First-principles data

We ran MS0 on MgLa<sub>3</sub>S (space group No. 47) and found that its density of states within about 0.2 eV of the Fermi energy is 0.879 states/eV per atom.
When Ti<sub>4</sub>TaCrSi<sub>4</sub> (space group No. 156) is calculated with HSE, the theoretical VBM–CBM gap is 0.00 eV.
When Cd<sub>3</sub>Zn<sub>2</sub>STe<sub>4</sub> (space group No. 8) (at 3 GPa) is calculated with GGA-PBEsol, the theoretical E<sub>g</sub>^dir is 0.857 eV.
We ran r²SCAN on MoFeGaC (space group P-3m1) and found that its density of states within about 0.2 eV of the Fermi energy is 0.556 states/eV per atom, its spin polarization P close to the Fermi level is -50.91 %, its arithmetic mean of the Voigt and Reuss shear moduli is 78.44 GPa, its VRH Young's modulus is 207.2 GPa, its C<sub>11</sub> is 265.5 GPa and its C<sub>12</sub> is 123.2 GPa.
When Ta<sub>4</sub>Ni (space group No. 87) is calculated with HSEsol, the cell volume per atom is 16.3 Å3/atom.
When Pb<sub>2</sub>OSe (space group No. 129) is calculated with BEEF-vdW, the formation energy per atom is -0.73 eV per atom.
When Na<sub>2</sub>Zn<sub>7</sub>Al (space group No. 115) is calculated with HSE, the theoretical VBM–CBM gap is 0.00 eV.
When BaAu<sub>3</sub>Ni<sub>2</sub> (space group No. 191) is calculated with vdW-DF-cx, the cell volume per atom is 19.0 Å3/atom.
We ran GGA-PBEsol on AgZn2GaS4 (space group Aem2) (remark: doubtful) and found that its hole conductivity effective mass (directional harmonic mean) is 0.826 m₀.
We ran LDA on Rh2CoPtAl4 (space group R-3m) (-1% biaxial strain in the (0001) plane) and found that its theoretical VBM–CBM gap is 0.00 eV.
We ran HSE on Li<sub>2</sub>CuSbS<sub>4</sub> (space group No. 7) ((001) biaxial strain, ε = -2%) and found that its lowest photon energy hν with α ≥ 10 μm⁻¹ is 2.505 eV, its reflectance R at λ = 589 nm is 22.33 %, its refractive index at 589 nm is 2.792, its optical constant k at λ = 589 nm is 0.006, its refractive index at 193 nm is 2.506 and its optical constant k at λ = 193 nm is 0.767.
When Ag2InGa4 (space group C2/m) is calculated with PET-MAD-S 1.6 (machine-learned potential) (remark: without LO-TO splitting), the top zone-centre optical mode is 210 cm⁻¹.
When SnSc<sub>2</sub>Se<sub>4</sub> (space group No. 166) is calculated with rev-vdW-DF2, the effective mass of electrons is 1.13 m₀.
We ran GLLB-SC on Al8C2S7O (space group Cm) (+1.5% biaxial strain in the (010) plane) and found that its theoretical E<sub>g</sub>^dir is 3.928 eV.
We ran PBEsol+DMFT on Ti<sub>2</sub>Zr<sub>2</sub>O (space group No. 123) ((110) biaxial strain, ε = +1.6%) and found that its largest long-lived d-shell local moment in the paramagnetic state is 0.289 μ_B, its largest instantaneous d-shell moment m<sub>inst</sub> is 1.676 μ_B and its quasiparticle mass enhancement factor m*/m<sub>b</sub> is 1.211.
We ran r²SCAN on Ta<sub>7</sub>Co (space group No. 229) and found that its lattice parameter a is 6.482 Å, its density ρ is 16.17 g/cm³ and its average nearest-neighbor distance ⟨d<sub>NN</sub>⟩ is 2.807 Å.